{"compound": "reduced-density amorphous InGaZnO4 (ρ = 5.24 g cm⁻³)", "system": "Ga atom (neighbours O at 1.83, 1.83, 1.86 and 1.88 Å; nearest metal Ga at 2.97 Å; 3.51 Å from the defect) at interstitial H (charge +1; as a hydroxyl; nearest metals In at 2.6 Å, Zn at 2.6 Å, Ga at 2.7 Å, In at 2.8 Å and Zn at 2.8 Å)", "method": "LAK on r2SCAN geometries", "remark": "such values missed their lab check; a learned potential made the glass", "quadrupole coupling C_Q of ⁷¹Ga [MHz]": 7.0, "field-gradient asymmetry η": 0.58}
{"compound": "a-Ga2O3", "system": "Ga atom (bonded to 4 O; to 5 O without the defect; 3.69 Å from the defect) at an O vacancy (charge +2; the missing O was bonded to 3 Ga; nearest metals Ga at 2.4 Å, Ga at 2.4 Å, Ga at 3.0 Å, Ga at 3.2 Å and Ga at 3.5 Å)", "method": "LAK on r2SCAN geometries", "remark": "such values missed their lab check; a learned potential made the glass; includes a lasting rearrangement of the glass", "quadrupole coupling C_Q of ⁷¹Ga [MHz]": -20.9}
{"compound": "amorphous In-Ga mixed oxide with a molar In-to-Ga ratio of 1:2", "system": "Ga atom (bonded to 6 O; 3.91 Å from the defect) at interstitial H (charge -1; as H on metal; nearest metals In at 1.8 Å, Ga at 1.9 Å, Ga at 3.2 Å, In at 3.3 Å and Ga at 3.7 Å)", "method": "HSE06 on r2SCAN geometries", "remark": "such values missed their lab check; a learned potential made the glass; usually not the lowest form at this charge", "quadrupole coupling C_Q of ⁷¹Ga [MHz]": -20.6}